Computed values

Calculations on U4Tc7Si6 in Im-3m, no. 229 with DFT-r2SCAN yield an ε2 at 3 eV excluding the intraband (Drude) term of 22 and an ε2 at 5 eV excluding the intraband (Drude) term of 11.
Calculations on Sc5PSe5 in C2/m, no. 12 with DFT-r2SCAN yield an ε2 at 0.5 eV excluding the intraband (Drude) term of 2.2, an ε2 at 0.75 eV excluding the intraband (Drude) term of 7.8, an ε2 at 1 eV excluding the intraband (Drude) term of 8.7, an ε2 at 1.25 eV excluding the intraband (Drude) term of 3.8, an ε2 at 1.5 eV excluding the intraband (Drude) term of 2.3 and an ε2 at 2 eV excluding the intraband (Drude) term of 2.3.
With DFT-r2SCAN, we obtain for LaNi2Sn2 in P21/m an ε2 at 0.5 eV excluding the intraband (Drude) term of 64, an ε2 at 0.75 eV excluding the intraband (Drude) term of 38, an ε2 at 1 eV excluding the intraband (Drude) term of 26, an ε2 at 1.25 eV excluding the intraband (Drude) term of 20, an ε2 at 1.5 eV excluding the intraband (Drude) term of 15 and an ε2 at 2 eV excluding the intraband (Drude) term of 12.
Calculations on RbSn4S8 in C2/m, no. 12 with r2SCAN+rVV10 yield an ε2 at 0.5 eV excluding the intraband (Drude) term of 0.00, an ε2 at 0.75 eV excluding the intraband (Drude) term of 0.01, an ε2 at 1 eV excluding the intraband (Drude) term of 0.01, an ε2 at 1.25 eV excluding the intraband (Drude) term of 0.00, an ε2 at 1.5 eV excluding the intraband (Drude) term of 0.00 and an ε2 at 2 eV excluding the intraband (Drude) term of 0.00.
With DFT-r2SCAN, we obtain for Sr2CuAuAl4 in Amm2, no. 38 an ε2 at 3 eV excluding the intraband (Drude) term of 12 and an ε2 at 5 eV excluding the intraband (Drude) term of 4.5.
With DFT-r2SCAN, we obtain for Y2Ni4ZnSn3 in P-4m2, no. 115 an ε2 at 0.5 eV excluding the intraband (Drude) term of 78, an ε2 at 0.75 eV excluding the intraband (Drude) term of 31, an ε2 at 1 eV excluding the intraband (Drude) term of 21, an ε2 at 1.25 eV excluding the intraband (Drude) term of 16, an ε2 at 1.5 eV excluding the intraband (Drude) term of 15 and an ε2 at 2 eV excluding the intraband (Drude) term of 11.
With DFT-r2SCAN, we obtain for TaNbGaC in P63mc an ε2 at 0.5 eV excluding the intraband (Drude) term of 27, an ε2 at 0.75 eV excluding the intraband (Drude) term of 27, an ε2 at 1 eV excluding the intraband (Drude) term of 24, an ε2 at 1.25 eV excluding the intraband (Drude) term of 23, an ε2 at 1.5 eV excluding the intraband (Drude) term of 20 and an ε2 at 2 eV excluding the intraband (Drude) term of 16.
Calculations on Cu5SnGe in P4/mmm, no. 123 with DFT-r2SCAN yield an ε2 at 3 eV excluding the intraband (Drude) term of 11 and an ε2 at 5 eV excluding the intraband (Drude) term of 6.7.
With r2SCAN+rVV10, we obtain for Sc4Bi2SbTe in P2/m, no. 10 an ε2 at 0.5 eV excluding the intraband (Drude) term of 6.6, an ε2 at 0.75 eV excluding the intraband (Drude) term of 8.9, an ε2 at 1 eV excluding the intraband (Drude) term of 10, an ε2 at 1.25 eV excluding the intraband (Drude) term of 11, an ε2 at 1.5 eV excluding the intraband (Drude) term of 11 and an ε2 at 2 eV excluding the intraband (Drude) term of 13.
Calculations on Zr2Ni2Cu2InAl in P-4m2, no. 115 with DFT-r2SCAN yield an ε2 at 3 eV excluding the intraband (Drude) term of 15 and an ε2 at 5 eV excluding the intraband (Drude) term of 11.
With DFT-r2SCAN, we obtain for YNb2Si2 in I4/mmm, no. 139 an ε2 at 3 eV excluding the intraband (Drude) term of 19 and an ε2 at 5 eV excluding the intraband (Drude) term of 9.7.
With DFT-r2SCAN, we obtain for Sr2AuIn6 in P-3m1, no. 164 an ε2 at 0.5 eV excluding the intraband (Drude) term of 88, an ε2 at 0.75 eV excluding the intraband (Drude) term of 66, an ε2 at 1 eV excluding the intraband (Drude) term of 53, an ε2 at 1.25 eV excluding the intraband (Drude) term of 33, an ε2 at 1.5 eV excluding the intraband (Drude) term of 24 and an ε2 at 2 eV excluding the intraband (Drude) term of 15.
Calculations on La6P3TeSe2 in C2/m, no. 12 with r2SCAN+rVV10 yield an ε2 at 3 eV excluding the intraband (Drude) term of 4.8 and an ε2 at 5 eV excluding the intraband (Drude) term of 8.3.
With DFT-r2SCAN, we obtain for Zr2CrNi9 in P4/mmm, no. 123 an ε2 at 0.5 eV excluding the intraband (Drude) term of 29, an ε2 at 0.75 eV excluding the intraband (Drude) term of 25, an ε2 at 1 eV excluding the intraband (Drude) term of 31, an ε2 at 1.25 eV excluding the intraband (Drude) term of 33, an ε2 at 1.5 eV excluding the intraband (Drude) term of 44 and an ε2 at 2 eV excluding the intraband (Drude) term of 39.
With DFT-r2SCAN, we obtain for TiAs (titanium arsenide) in P63/mmc, no. 194 an ε2 at 3 eV excluding the intraband (Drude) term of 15 and an ε2 at 5 eV excluding the intraband (Drude) term of 8.7.
Calculations on IrPdSn2 in Pmc21, no. 26 with DFT-r2SCAN yield an ε2 at 0.5 eV excluding the intraband (Drude) term of 34, an ε2 at 0.75 eV excluding the intraband (Drude) term of 45, an ε2 at 1 eV excluding the intraband (Drude) term of 53, an ε2 at 1.25 eV excluding the intraband (Drude) term of 32, an ε2 at 1.5 eV excluding the intraband (Drude) term of 23 and an ε2 at 2 eV excluding the intraband (Drude) term of 18.
With DFT-r2SCAN, we obtain for SrAlGeF in P4/nmm, no. 129 an ε2 at 0.5 eV excluding the intraband (Drude) term of 1.2, an ε2 at 0.75 eV excluding the intraband (Drude) term of 0.04, an ε2 at 1 eV excluding the intraband (Drude) term of 0.12, an ε2 at 1.25 eV excluding the intraband (Drude) term of 0.56, an ε2 at 1.5 eV excluding the intraband (Drude) term of 1.3 and an ε2 at 2 eV excluding the intraband (Drude) term of 1.4.
Calculations on CaCd2 in Imma, no. 74 with DFT-r2SCAN yield an ε2 at 0.5 eV excluding the intraband (Drude) term of 40, an ε2 at 0.75 eV excluding the intraband (Drude) term of 37, an ε2 at 1 eV excluding the intraband (Drude) term of 27, an ε2 at 1.25 eV excluding the intraband (Drude) term of 29, an ε2 at 1.5 eV excluding the intraband (Drude) term of 30 and an ε2 at 2 eV excluding the intraband (Drude) term of 12.
With DFT-r2SCAN, we obtain for ZrRh in Cmcm an ε2 at 3 eV excluding the intraband (Drude) term of 17 and an ε2 at 5 eV excluding the intraband (Drude) term of 12.
Calculations on SrPdPtBi2 in P21/m, no. 11 with r2SCAN+rVV10 yield an ε2 at 0.5 eV excluding the intraband (Drude) term of 73, an ε2 at 0.75 eV excluding the intraband (Drude) term of 43, an ε2 at 1 eV excluding the intraband (Drude) term of 25, an ε2 at 1.25 eV excluding the intraband (Drude) term of 20, an ε2 at 1.5 eV excluding the intraband (Drude) term of 18 and an ε2 at 2 eV excluding the intraband (Drude) term of 10.
With DFT-r2SCAN, we obtain for CaNiSi2 in R-3m, no. 166 an ε2 at 3 eV excluding the intraband (Drude) term of 9.2 and an ε2 at 5 eV excluding the intraband (Drude) term of 9.9.
Calculations on Mg6GaO8 in Fm-3m with DFT-r2SCAN yield an ε2 at 3 eV excluding the intraband (Drude) term of 0.12 and an ε2 at 5 eV excluding the intraband (Drude) term of 0.01.
Calculations on Pd3Cu2Au3 in Immm, no. 71 with DFT-r2SCAN yield an ε2 at 3 eV excluding the intraband (Drude) term of 10 and an ε2 at 5 eV excluding the intraband (Drude) term of 5.1.
Calculations on NiSnSe4 in Imma, no. 74 with DFT-r2SCAN yield an ε2 at 0.5 eV excluding the intraband (Drude) term of 2.7, an ε2 at 0.75 eV excluding the intraband (Drude) term of 6.6, an ε2 at 1 eV excluding the intraband (Drude) term of 19, an ε2 at 1.25 eV excluding the intraband (Drude) term of 16, an ε2 at 1.5 eV excluding the intraband (Drude) term of 16 and an ε2 at 2 eV excluding the intraband (Drude) term of 9.4.